According to SevenNet-0 (machine-learned potential), Ir4Zn3Sn in I4/mmm has a mean atomic volume of 14.8 Å3/atom.
At the HSE06+D3 level, monoclinic C3H3BrN2O3 in P21/m, No. 11 (+0.5% (001) biaxial strain) shows a calculated direct gap Eg,dir of 4.324 eV, a strain-induced change in total energy of -0.121 meV/atom and a mean in-plane stress (negative in compression) of 0.088 GPa.